First-principles data

crystal	case	theory	remark	thermodynamic charge-state transition energy (0/-1) measured from the valence band top of 4H-SiC [eV]	thermodynamic charge-state transition energy (-1/-2) measured from the valence band top of 4H-SiC [eV]
a C vacancy near the interface of SiO2 on 4H-SiC(11-20)	5.3 Å into the 4H-SiC from interface 2, at a site bonded to 4 Si	HISS	one site in one model; a metastable level in HSE06; the same calculation in HSE06 missed its lab check	3.24	3.19